Calculated properties

Sr₂CaTe₃ (P3̄m1), evaluated at temperature T = 600 K; r2SCAN+rVV10; median free path (heat carriers): 13 nm; median speed (heat carriers): 1.8 km/s; median lifetime (heat carriers): 6.9 ps